{"formula": "ordered Mg₀.₅Cd₀.₅SiP₂", "sg": "I4̄", "xc": "r2SCAN", "net magnetic moment [μB per atom]": 0.00}
{"formula": "Mg2Ga2Se3S2", "sg": "P-3m1", "xc": "r²SCAN+rVV10", "shear modulus [GPa]": 24, "Young's modulus [GPa]": 61}
{"formula": "P4O9", "sg": "R-3c", "xc": "r2SCAN", "electronic permittivity by r2SCAN": 2.66}
{"formula": "SnSi₂O₆", "sg": "C2/c", "xc": "r2SCAN", "volume [Å³ per atom]": 12.1}
{"formula": "AgAlSiSe4", "sg": "I-4", "case": "(121) surface", "xc": "r²SCAN+rVV10", "surface energy [J/m²]": 0.59}
{"formula": "Mn₅Ir", "sg": "Cmmm", "case": "(131) face, slab: large", "xc": "learned potential, on a structure that it relaxed and DFT didn't", "adsorption energy of H by a learned potential, on a structure that it relaxed and DFT didn't [eV]": -0.56, "adsorption energy of CO by a learned potential, on a structure that it relaxed and DFT didn't [eV]": -1.757, "adsorption energy of H less that of CO by a learned potential, on a structure that it relaxed and DFT didn't [eV]": 1.20}
{"formula": "Ti₄NiAg", "sg": "P4/mmm", "case": "nonmagnetic calculation", "xc": "r2SCAN", "density [g/cm³]": 6.28, "cohesive energy [eV/atom]": 4.54, "states at Fermi level [per eV per atom]": 0.689}
{"formula": "Nb₈Ga", "sg": "Fmmm", "xc": "r2SCAN", "density [g/cm³]": 8.46, "energy above competing phases [meV/atom]": 67, "cohesive energy [eV/atom]": 6.09, "states at Fermi level [per eV per atom]": 0.87}
{"formula": "Ni3Ti-type TiPd₃", "case": "(0001) face", "xc": "r2SCAN", "surface energy [J/m²]": 1.72}
{"formula": "Nb₅GaSi₂", "sg": "I4/mcm", "case": "(213) face", "xc": "r2SCAN", "remark": "on (213), next to Nb, at a higher saddle than the lowest, with the bond at 0.84 Å", "transition-state energy for splitting H2 in r2SCAN [eV]": -0.49}
{"formula": "Ca₂PI", "sg": "R3̄m", "xc": "HSE06 with spin-orbit coupling where it matters, at 300 K", "density-of-states mass of the holes in HSE06 [mₑ]": 1.38}
{"formula": "ZrSn24Ge7O40", "sg": "P1", "xc": "r²SCANh", "volume [Å³ per atom]": 16.7}
{"formula": "BaAu₂Zn₃", "sg": "C2/m", "case": "compare: structure", "xc": "LDA against the same structure relaxed again", "energy in LDA above the lower structure in its try's report [meV per atom]": 53}
{"formula": "ScTiB₄", "sg": "P6/mmm", "case": "(101̄3) face", "xc": "r2SCAN", "surface energy [J/m²]": 3.15}
{"formula": "B20 ReSi", "case": "(210) face", "xc": "r2SCAN", "work function [eV]": 4.88}
{"formula": "monazite-type ThSiO₄", "xc": "r²SCAN+rVV10", "theoretical band gap [eV]": 5.41}
{"formula": "LiSnP", "sg": "P6₃mc", "xc": "r²SCAN+rVV10", "volume [Å³ per atom]": 23.7}
{"formula": "Ca₁₆Mg₇ReBi₁₆", "sg": "P1", "xc": "r²SCAN+rVV10", "volume [Å³ per atom]": 30.8}
{"formula": "Sr₂ErBiO₆", "sg": "P2₁/c", "xc": "HSE06", "formation energy [eV per atom]": -2.49}
{"formula": "Ni₂ZnP", "sg": "Pnma", "case": "(001) face, nonmagnetic calculation", "xc": "r2SCAN", "surface energy [J/m²]": 1.33}
{"formula": "Sr₂PdBe", "sg": "R3m", "case": "(0001) face", "xc": "RPA, on RPBE's structures", "adsorption energy of H in the RPA [eV]": -0.58}
{"formula": "NdBi", "sg": "Fm-3m", "case": "no spin", "xc": "r2SCAN", "remark": "4f levels left out", "theoretical band gap [eV]": 0.00}
{"formula": "Fe₃Sn₇", "sg": "Im3̄m", "case": "(100) face", "xc": "r2SCAN", "adsorption energy of whole CO2 in r2SCAN [eV]": -0.10}
{"formula": "LaCuZn₃", "sg": "Cmcm", "xc": "r²SCAN+rVV10", "shear modulus [GPa]": 18, "Young's modulus [GPa]": 50}